Simulation summary

| crystal | space group | case | theory | remark | result |
|---|---|---|---|---|---|
| Zn2SeTe | Cm, #8 | - | Stillinger-Weber (force field) | - | lowest optical phonon frequency at Γ (imaginary shown as negative) 71.15 1/cm |
| SrMgAlSn2 intermetallic | I-4m2, #119 | - | rev-vdW-DF2 | - | D(E) averaged from about 0.4 eV below to about 0.4 eV above EF 0.373 states/eV per atom |
| Zr10Si7 (zirconium silicide) | P-31m, #162 | substitutional As on the Si site (AsSi) (6-fold site), 1-in-21 replacement | DFT-r2SCAN | - | D(E) averaged from about 0.4 eV below to about 0.4 eV above EF 0.541 states/eV per atom |
| RuPt4Pd3 intermetallic | I4/mmm, #139 | (100)-oriented surface, 5.8 Å thick film | DFT-PBEsol | - | D(E) averaged from about 0.2 eV below to about 0.2 eV above EF 1.809 states/eV per atom |
| ZrRhAg2 intermetallic | I4/mmm, #139 | (100)-oriented surface, 3.8 Å thick film | DFT-r2SCAN | - | calculated E_gap 0.00 eV |
| Cd4HgS4Se | Imm2, #44 | - | optB88-vdW | - | average electron effective mass 0.06 mₑ |
| Mg5Ag2Zn intermetallic | Pbam, #55 | substitutional Li on the Zn site (LiZn), 1-in-4 replacement | DFT-HSE06 | - | D(E) averaged from about 0.4 eV below to about 0.4 eV above EF 0.255 states/eV per atom |
| IGZO | R3m, #160 | substitutional Hg on the In site (HgIn), 1-in-4 replacement | DFT-PBEsol | - | total magnetization of the cell 1 μB; largest on-site spin moment 0.186 μB |
| Cu3O2F2(010) | P21/c, #14 | 12.0 Å thick film | DFT-PBEsol | doubtful | surface energy per unit area 0.67 J m⁻² |
| Mo2SSe2Te | Cm, #8 | - | MGGAC | - | average electron effective mass 0.67 mₑ |
| Ir5Al6 intermetallic | Immm, #71 | - | DFT-PBEsol | - | B0 212 GPa |
| Mg2In6Ga intermetallic | Immm, #71 | - | MS-PBEl | - | calculated E_gap 0.00 eV |
| titanite-type CaGe2O5 | C2/c, #15 | substitutional Mg on the Ge site (MgGe) (4-fold site), 12.5% Mg doping | DFT-HSE06 | - | calculated highest occupied to lowest unoccupied eigenvalue gap 2.317 eV; total magnetization of the cell 2 μB; largest on-site spin moment 0.584 μB |
| Rh12CoNi3 intermetallic | P4/mmm, #123 | substitutional Ir on the Rh site (IrRh) (site 1 of 5), 8.33% Ir doping | rVV10 | doubtful | total magnetization of the cell 8.095 μB |
| Na3Ca2BiO6 | Fddd | neutral Ca vacancy, 24-atom cell | DFT-r2SCAN | - | average outward movement of the atoms coordinating the defect site 0.140 Å; maximum host-atom displacement 0.208 Å |
| Cs2ScCoBr6 | P-3m1 | - | DFT-r2SCAN | - | ΔEf -1.84 eV/atom |